| Formula | Symmetry | Case | Theory | Remark | Result |
|---|---|---|---|---|---|
| cubic hafnium(III) nitride (HfN) | Fm-3m | vacancy-mediated migration of Pd, N-site substitutional–vacancy pair, vacancy also on the N site | DFT-r2SCAN | - | Bader charge of Pd in the lowest-energy configuration -1.73 e; m_Pd, lowest-energy state 0 μB; relaxation volume in the lowest-energy state 14.9 Å³; nearest palladium-hafnium separation in the lowest-energy state 2.46 Å |
| bare Pd(111) surface | - | surface Pd atom (bonded to H and 9 Pd; level with the adsorbate-free surface's top heavy atom; one of 2 alike) beside reacted B2H6 (split into B2H5 (on Pd) and H (on Pd)), θ = 0.95 nm⁻² | r2SCAN on r2SCAN+rVV10 geometries | other products may be lower | initial-state Bader charge of Pd (no core hole) 0.00 e; final-state partial charge on Pd from Bader analysis, including the charge of the core hole 0.19 e |
| NbAl3 | I4/mmm | Pd on Al's site, the lowest of the inequivalent sites | DFT-r2SCAN | - | q_Bader(Pd) -2.14 e; local magnetic moment on Pd 0 μB; trace of the relaxation volume tensor 1.5 Å³; shortest palladium-aluminum distance 2.64 Å; shortest palladium-niobium distance 2.96 Å |
| hexagonal tantalum(III) nitride (TaN) | P-62m | Pd-on-N substitution (Pd_{N}) | DFT-r2SCAN | - | q_Bader(Pd) -1.16 e; local magnetic moment on Pd 0 μB; trace of the relaxation volume tensor 14.8 Å³; shortest palladium-tantalum distance 2.26 Å; shortest palladium-nitrogen distance 2.79 Å |